| compound | system | functional | VBM depth below vacuum [eV] |
|---|---|---|---|
| chalcopyrite CuGaS2 | (102) slab, CuGaS2 termination above CuGaS2, from the bulk band edges | r²SCAN | 5.3 |